Computed values

rev-vdW-DF2 gives the reaction IrCp(CO)2* → IrCp(CO)* + CO* on Ir(211) precovered with 7.7 O per nm² (1.82 nm² cell) an Ir-C bond length in the transition state (breaking bond) of 2.33 Å, a TS imaginary mode frequency with a frozen slab (absolute value) of 172 cm^-1, a q_Bader(ads) at the TS of 0.00 e and a ZPE difference between transition state and initial state of -0.01 eV.